Calculated properties

Crystal, Space group, System, Method, Remark, Result
Al3AsS3, R3m, -, PBE, doubtful: it includes the strain energy of another functional's geometry, formation energy -0.07 eV/atom
tungsten(IV) oxide, -, 2D slab, r2SCAN, -, electron affinity 5.04 eV
LiLaTi2O6, Pmm2, -, LDA, -, calculated smallest direct gap 2.045 eV
CrFeBr6, -, 2D slab, HSE06, -, ionization potential 7.53 eV
PdPtCo2O4, C2/m, -2% biaxial strain in the (010) plane, vdW-DF-cx, -, calculated band gap 0.00 eV
rutile-type zirconium oxide, -, (001)-plane biaxial strain: -1.5%, PBEsol, -, strain normal to the (001) plane 1.034 %
GaLu3O6, Cm, -, MACE-MPA-0 (machine-learned potential), -, lowest optical phonon at the zone centre (negative if imaginary) 58.19 cm⁻¹
TiPb2TaO6, Fm-3m, -, r2SCAN, -, density 9.555 g/cm³; mean distance to the nearest neighbour 2.167 Å; lattice constant a 8.010 Å; mean distance from the Ti site to its 6 nearest neighbours 2.001 Å